Simulation summary

monoclinic CoGeF8 in P2_1/c
functional: r2SCAN+U
theoretical direct band gap: 1.22 eV